Calculated properties

Calculations on Sr2SeF2 (I4/mmm) (on the lattice of Ba2SeF2) with PBEsol yield a calculated Eg of 2.0 eV.
Calculations on CdMg3O4 (P-6m2, No. 187) with PBEsol yield a B0 of 126 GPa.
Calculations on CdCu4 (I4/m) with SCAN+rVV10 (remark: doubtful: it includes the strain energy of another functional's geometry) yield a formation enthalpy of 0.1 eV atom⁻¹.
Calculations on RhAu2CsCl6 (R-3, No. 148) with MACE-MPA-0 (machine-learned potential) yield a formation enthalpy of -0.8 eV atom⁻¹.
With optB88-vdW, we obtain for GaCuAg4As (P4/mmm, No. 123) (constrained to the Pd4CuGaAs lattice) a DOS within ~0.2 eV of EF of 0.298 states/eV per atom.
Calculations on HgCdS2 (Pmc2_1, No. 26) with r2SCAN yield a highest zone-center phonon frequency of the computed cell of 290.9 1/cm.
Calculations on SnAuIn (I4/mmm, No. 139) with LDA (remark: without LO-TO splitting) yield an ω_max(Γ) of 172 1/cm.
Calculations on ScIn2YN4 (Pm, No. 6) with LDA yield a calculated Eg of 0.8 eV.